compound	symmetry	system	method	result
Ag2CuSnSe4	I-4	neutral silver interstitial (Ag_{i}), 32-atom supercell	HISS	D(E) averaged from about 0.4 eV below to about 0.4 eV above EF 0.406 states/eV per atom
SrAu3	R-3m	(11-20) surface, 11.7 Å film	BLYP	work function φ 3.8 eV
ScGaN2	R-3m	(10-10) slab, 3.6 Å slab	HSE06	ionisation energy 4.7 eV
pyrochlore Lu2Ge2O7	Fd-3m	-	HSE03	strong-absorption onset (α = 10 μm⁻¹) 6.280 eV; reflectance R at λ = 589 nm 10.89 %; refractive index at a wavelength of 589 nm 1.985; optical extinction coefficient at a wavelength of 589 nm 0.000; refractive index at a wavelength of 193 nm 2.454; optical extinction coefficient at a wavelength of 193 nm 0.205